With r2SCAN+rVV10 and HSE06, we obtain for ZnMnAl$_4$Se$_8$ in #81 a max. thickness-shear k² of 0.6 %, a highest transverse thin-film piezoelectric coefficient e$_{31}$,f of 0.14 C/m² and a maximum piezoelectric energy-harvesting figure of merit (FOM) of 0.26 GPa.
With r2SCAN + SOC, we obtain for electrons in BiMg$_2$O$_2$(AsO$_4$) in #63 a maximum PF/τ at 300 K of 11 ×10¹⁰ W/(m K² s), a maximum PF/τ at 600 K of 20 ×10¹⁰ W/(m K² s) and a maximum PF/τ at 900 K of 26 ×10¹⁰ W/(m K² s).
With r2SCAN+U, we obtain for BiNiTaO6 in P42nm (at 600 K) a κ$_{ph}$ ∥ a of 4.1 W/mK, a lattice contribution to the b-axis thermal conductivity of 4.1 W/mK and a c-axis phonon thermal conductivity k$_{ph}$ of 3.7 W/mK.
Calculations on electrons in huntite-type DyAl$_3$(BO$_3$)$_4$ with HSE06 yield a Seebeck coefficient S at T = 600 K and doping concentration 1e+18 cm⁻³ of -748 μV/K, a Seebeck coefficient S at T = 600 K and doping concentration 1e+19 cm⁻³ of -549 μV/K, a Seebeck coefficient S at T = 600 K and doping concentration 1e+20 cm⁻³ of -351 μV/K and a Seebeck coefficient S at T = 600 K and doping concentration 1e+21 cm⁻³ of -155 μV/K.
Calculations on holes in half-Heusler HfIrSb in F-43m with HSE06 + SOC yield a maximum PF/τ at 300 K of 6.8 ×10¹⁰ W/(m K² s), a maximum PF/τ at 600 K of 22 ×10¹⁰ W/(m K² s) and a maximum PF/τ at 900 K of 49 ×10¹⁰ W/(m K² s).
Calculations on NiSnF$_6$ in #148 with PBEsol+U yield a band center of the strongest IR absorption of 544 cm^-1, an integrated intensity of the strongest infrared absorption band of 738 km/mol, an IR intensity summed over all modes of 1852 km/mol and a highest longitudinal-optic (LO) polar mode frequency of 623 cm^-1.
With r²SCAN, we obtain for Cr4Se3S3 in R3 an avg. on-site spring constant k of Cr of 166 N/m, an avg. on-site spring constant k of Se of 142 N/m and an avg. on-site spring constant k of S of 144 N/m.
Calculations on holes in LiBr·H$_2$O in #63 with r2SCAN + SOC yield a Seebeck coefficient S at T = 600 K and doping concentration 1e+18 cm⁻³ of 803 μV/K, a Seebeck coefficient S at T = 600 K and doping concentration 1e+19 cm⁻³ of 605 μV/K, a Seebeck coefficient S at T = 600 K and doping concentration 1e+20 cm⁻³ of 408 μV/K and a Seebeck coefficient S at T = 600 K and doping concentration 1e+21 cm⁻³ of 217 μV/K.
With HSE06 + SOC, we obtain for Bi2Ge2Te5 in R3m a Seebeck coefficient at zero doping and 300 K with 1/τ(E) ∝ DOS(E) of 68 μV/K, a Seebeck coefficient at zero doping and 600 K with 1/τ(E) ∝ DOS(E) of 52 μV/K and a Seebeck coefficient at zero doping and 900 K with 1/τ(E) ∝ DOS(E) of 39 μV/K.
With r2SCAN+U, we obtain for Ni3(O2)4 in R-3 a net magnetization of 0.12 T and a spin polarization at the Fermi level of 39 %.
With r²SCAN, we obtain for Zr3O3N2 in Cm a static dielectric constant of 19.
Calculations on Ag2MgGeO4 in I-4 with r2SCAN + SOC (remark: The undoped crystal's own electrons and holes change the coefficient by 10 μV/K or more up to 10¹⁸ per cm³ at 600 K and up to 10²⁰ at 900 K, and the second set's often at heavier doping and lower temperature too. Those values, of which some even have their sign reversed, hang on the gap, and on giving electrons and holes the same relaxation time. r2SCAN usually makes a gap too narrow. HSE06 gives these bands a gap of 1.93 eV) yield an intrinsic Seebeck coefficient at 600 K of -530 μV/K and an intrinsic Seebeck coefficient at 900 K of -367 μV/K.
Calculations on SrIrCl$_6$ in #15 (evaluated at temperature T = 300 K) with r2SCAN+rVV10 yield a 3rd-order/2nd-order force ratio in percent for thermal displacements with classical statistics of 18, a 4ph percentage of the scattering rate of heat-carrying modes of 13 and a percentage contribution of tunneling to thermal conductivity of 19.
With r²SCAN, we obtain for Ca2MgN2 in P21/c an E above hull of 61 meV per atom, a cohesive energy E$_c$ of 4.00 eV/atom and a crystal density of 2.81 g/cm^3.
With r2SCAN+rVV10, we obtain for ordered Mg$_{0.2}$Hg$_{0.8}$S in #119 (remark: without LO-TO splitting) a highest-frequency Γ mode without LO–TO splitting of 353 cm^-1.
With r²SCAN, we obtain for Ba$_3$ZrTi$_2$O$_9$ in #164 an average volume per atom of 13 Å^3/atom.
With r²SCAN, we obtain for Cs$_2$Cu$_3$TiF$_{12}$ in #14 a r.m.s. amplitude of vibration of titanium parallel to the a axis at 298 K of 0.095 Å, a r.m.s. amplitude of vibration of titanium parallel to the b axis at 298 K of 0.116 Å, a u$_{rms}$ of Ti along c at 298 K of 0.110 Å, a r.m.s. amplitude of vibration of fluorine parallel to the a axis at 298 K of 0.156 Å, a r.m.s. amplitude of vibration of fluorine parallel to the b axis at 298 K of 0.149 Å and a u$_{rms}$ of F along c at 298 K of 0.146 Å.
Calculations on holes in Rb2KBiF6 in Fm-3m with r2SCAN + SOC yield a Seebeck coefficient S at T = 600 K and doping concentration 1e+18 cm⁻³ of 773 μV/K, a Seebeck coefficient S at T = 600 K and doping concentration 1e+19 cm⁻³ of 574 μV/K, a Seebeck coefficient S at T = 600 K and doping concentration 1e+20 cm⁻³ of 376 μV/K and a Seebeck coefficient S at T = 600 K and doping concentration 1e+21 cm⁻³ of 175 μV/K.
With r²SCAN, we obtain for ε-VO(PO$_4$) in #9 a calculated smallest direct gap of 2.06 eV.
Calculations on TaS$_4$ in #15 with r2SCAN+rVV10 yield an E$_{coh}$ with spin-orbit coupling of 4.72 eV/atom.
With r2SCAN + SOC, we obtain for electrons in Nb$_2$O$_3$ in #15 (remark: The undoped crystal's own electrons and holes change the coefficient by 10 μV/K or more up to 10²¹ per cm³ at 300 K, up to 10²¹ at 600 K and up to 10²¹ at 900 K, and the second set's often at heavier doping and lower temperature too. Those values, of which some even have their sign reversed, hang on the overlap, and on giving electrons and holes the same relaxation time. r2SCAN can close a real gap. HSE06 gives these bands no gap) a Seebeck coefficient S at T = 900 K and doping concentration 1e+18 cm⁻³ of -1 μV/K, a Seebeck coefficient S at T = 900 K and doping concentration 1e+19 cm⁻³ of -1 μV/K, a Seebeck coefficient S at T = 900 K and doping concentration 1e+20 cm⁻³ of -2 μV/K and a Seebeck coefficient S at T = 900 K and doping concentration 1e+21 cm⁻³ of -6 μV/K.
With r²SCAN, we obtain for MnGa$_2$Al$_6$ in #189 (remark: has imaginary modes) a largest imaginary phonon frequency of -31 cm^-1 and an ω$_{max}$ of 323 cm^-1.
With r²SCAN, we obtain for tetragonal Lu$_2$Ge$_2$O$_7$ an ω$_{max}$ of 912 cm^-1, a highest zone-centre LO frequency of 912 cm^-1, an average phonon frequency ⟨ω⟩ of 376 cm^-1, a T$_D$ derived from the average phonon frequency of 721 K, a widest phononic band gap of 119 cm^-1 and a zero-point energy (ZPE) of 69.8 meV per atom.
Calculations on Zr4SiN2 in Cmcm with r²SCAN yield an a-axis resistivity at 300 K of 45 micro-ohm cm, an electrical resistivity along the b axis at 300 K of 130 micro-ohm cm and a ρ$_c$(300 K) of 70 micro-ohm cm.